First-principles data

compound & space group & case & theory & remark & cell spin magnetic moment [μ_B] & maximum local spin moment [μ_B] \\
\hline
CsFeMo₂O₈ & P3̄ & neutral Csᵢ defect, simulation box of 36 atoms & MS0 & not the ground state & 14 & 4.021 \\
tin tantalum oxide SnTaO$_{3}$ & C2 & substitutional In on the Sn site (In$_{Sn}$) (site 2 of 2), 1 in every 6 substituted & r²SCAN & doubtful: the moment doesn't fit the electron count, so bands are partly filled on this k-mesh & 0.772 & 0.039 \\
FeSi-type RuGe & - & substitutional Cr on the Ru site (Cr$_{Ru}$), 1 in every 16 substituted & TASK & doubtful: the moment doesn't fit the electron count, so bands are partly filled on this k-mesh & 3.403 & 3.535 \\
magnesium indium fluoride MgInF$_{5}$ & C2/c & substitutional Pb on the In site (Pb$_{In}$), 1 in every 4 substituted & r²SCAN+rVV10 & - & 1 & 0.235 \\
ZnC$_{4}$H$_{2}$O$_{4}$ & C2/c & substitutional P on the C site (P$_{C}$) (next to 1 H), 1 in every 16 substituted & BEEF-vdW & - & 1 & 0.306 \\
strontium yttrium oxide SrY$_{2}$O$_{4}$ & I4$_{1}$/amd & substitutional Na on the Sr site (Na$_{Sr}$), 1 in every 4 substituted & SCAN & - & 1 & 0.095 \\
CdSe & Fm-3m & Re substituting for Cd, 1 in 16 & HLE17 & doubtful: the moment doesn't fit the electron count, so bands are partly filled on this k-mesh & 2.442 & 2.076 \\
Cs2PoCl2Br4 & I4/mmm & Sb substituting for Po, 1 in 4 & WC & - & 1 & 0.172 \\
strontium cobalt niobium oxide Sr$_{2}$CoNbO$_{6}$ & Fm-3m & neutral Li interstitial defect (Li$_{i}$), simulation box of 40 atoms & mBEEF & - & 15 & 3.008 \\
calcium iridium oxide Ca$_{4}$IrO$_{6}$ & R-3c & substitutional Ag on the Ca site (Ag$_{Ca}$) (8-fold site), 1 in every 16 substituted & r²SCAN & - & 5 & 0.649 \\
rubidium sodium magnesium phosphide RbNaMg$_{2}$P$_{2}$ & P4mm & neutral vacant Na site (Va$_{Na}$), simulation box of 24 atoms & AM05 & doubtful: the moment doesn't fit the electron count, so bands are partly filled on this k-mesh & 0.616 & 0.040 \\
Mo3S5Se & P3m1 & neutral Mo-on-S antisite (site 3 of 5), 36-atom cell & optB88-vdW & - & 2 & 1.885 \\